CaO7P2Pd (Imma, orthorhombic), self-localized hole by DFT (r2SCAN) (remark: no self-trapped carrier was found) → stabilisation energy of the self-trapped state 0.00 eV